compound & symmetry & method & remark & formation energy referenced to the Fm-3m phases of Rb$_{6}$OTe$_{2}$ and K$_{6}$OTe$_{2}$ [meV atom⁻¹] \\
\hline
K$_5$RbOTe$_2$ & I4mm & HSE & doubtful: it includes the strain energy of another functional's geometry & 2.277 \\